Computed values

We ran HSE06 on La3AlS6 (space group P3m1) and found that its calculated band gap is 1.84 eV. When TaS2 (space group R-3m) (+6.75% shear strain between [11-20] and [1-100]) is calculated with r²SCAN+D3(BJ), the mean distance to the nearest neighbour is 2.449 Å, the shortest distance from Ta to its first shell of neighbours is 2.449 Å and the longest distance from Ta to its first shell of neighbours is 2.480 Å. We ran LDA (VWN) on VMnGa (space group I4mm) and found that its density of states within about 0.2 eV of the Fermi level is 1.057 states/eV per atom and its mean Fermi velocity is 2.072 10⁵ m/s. When Hf2Zr4TiVN4 (space group Imm2) is calculated with PBEsol, the volume is 14.4 Å³ per atom. When Cu2CdSiSTe2Se (space group Cm) is calculated with HSE06 (remark: without LO-TO splitting), the highest zone-center phonon is 455 cm⁻¹. When LaHf2Hg3In6 (space group C2/m) is calculated with PBEsol, the elastic Debye temperature is 207.7 K. We ran r2SCAN on Li3VS2Se2 (space group Cmm2) and found that its electron effective mass is 2.19 electron masses. We ran r2SCAN on SrAlGaB2O7 (space group R3) (remark: doubtful: the cell and its end members may not have kept one structure) and found that its energy of mixing from SrGa2B2O7 and SrAl2B2O7 in the R32 structure is -1.533 meV/atom.